Simulation summary

At the ωB97X-D3(BJ) level, gaseous Pt(MeCp)HMe2⁺ (doublet, rearranged, cation of: hydridodimethyl(methylcyclopentadienyl)platinum) shows a shortest Pt-C distance of 2.041 Å and a shortest Pt-H distance of 2.028 Å.